Within r2SCAN meta-GGA, the (110) surface plane of Ba₂CaO₆Os (space group Fm3̄m) (terminated by 2 O over Ba₂CaOsO₂) is found to have a local magnetic moment of the topmost Os atoms of 0.51 μ_B.

The (010) surface plane of litidionite (CuKNaO₁₀Si₄) (terminated by O over O) was studied in r2SCAN meta-GGA, where its local magnetic moment of the topmost Cu atoms equals 0.62 μ_B.

Within r2SCAN meta-GGA, the (021) surface plane of Fe₆Ge₅ (space group C2/m) (terminated by Ge (out of 3 Ge) over 2 Ge (out of 3 Ge) and 2 Fe) is found to have a local magnetic moment of the topmost Fe atoms of 2.70 μ_B.

The (111̄) surface plane of CrF₆Sr (space group C2/m) (terminated by 2 F over SrCrF₂) was studied in r2SCAN+U, where its local magnetic moment of the topmost Cr atoms equals 1.60 μ_B.

Within r2SCAN+U, the (010) surface plane of MnO₄W (space group P2/c) (terminated by 2 O over Mn) is found to have a local magnetic moment of the topmost Mn atoms of 4.07 μ_B.

The (31-1) surface of Ni2Mn3O8 (space group C2/m) (ending in O over MnO2) was studied in r2SCAN+U, where its local magnetic moment of the topmost Mn atoms equals 2.52 μ_B and its local magnetic moment of the topmost Ni atoms equals 1.63 μ_B.

The (101) surface plane of La₂MoO₅ (space group I4/m) (terminated by O over La) was studied in r2SCAN+U, where its local magnetic moment of the topmost Mo atoms equals 0.25 μ_B.

Within r2SCAN meta-GGA, the (001) surface plane of CoMn₂Sn₃ (space group Cmmm) (terminated by a half-occupied layer of Sn over Mn₂CoSn) is found to have a local magnetic moment of the topmost Co atoms of 1.51 μ_B.

Within r2SCAN meta-GGA, the (111) surface plane of Cr₃Rh (space group Pm3̄n) (terminated by a half-occupied layer of Rh over 3 Cr) is found to have a local magnetic moment of the topmost Cr atoms of 3.34 μ_B.

Within r2SCAN+U, the (111̄) surface plane of MnNa₂O₈S₂ (space group C2/c) (terminated by a half-occupied layer of O over MnO₃) is found to have a local magnetic moment of the topmost Mn atoms of 4.13 μ_B.

Within r2SCAN meta-GGA, the (110) surface plane of CeI₄Sr (space group C2/c) (terminated by SrI over I) is found to have a local magnetic moment of the topmost Ce atoms of 1.48 μ_B.

The (110) surface plane of B₂CoMg₂Rh₅ (space group P4/mbm) (terminated by a half-occupied layer of Co over MgRh₂) was studied in r2SCAN meta-GGA, where its local magnetic moment of the topmost Co atoms equals 2.27 μ_B.

The (100) surface plane of CoNi₅ (space group C2/m) (terminated by 2 Ni over CoNi) was studied in r2SCAN meta-GGA, where its local magnetic moment of the topmost Ni atoms equals 0.85 μ_B and its local magnetic moment of the topmost Co atoms equals 2.03 μ_B.

Within r2SCAN meta-GGA, the (100) surface plane of GeLaMg (space group P4/nmm) (terminated by GeLaMg over GeLaMg) is found to have a local magnetic moment of the topmost La atoms of 0.34 μ_B.

The (201) surface plane of Ba₂CuO₇Si₂ (space group P4̄2₁m) (terminated by O (out of SiO) over a half-occupied layer of O, a half-occupied layer of O, SiO, Si (out of SiO) and 2 Ba) was studied in r2SCAN meta-GGA, where its local magnetic moment of the topmost Cu atoms equals 0.59 μ_B.

Within r2SCAN meta-GGA, the (111) surface plane of Heusler Co₂GaMn (space group Fm3̄m) (terminated by a half-occupied layer of Mn over Co) is found to have a local magnetic moment of the topmost Mn atoms of 3.81 μ_B and a local magnetic moment of the topmost Co atoms of 1.62 μ_B.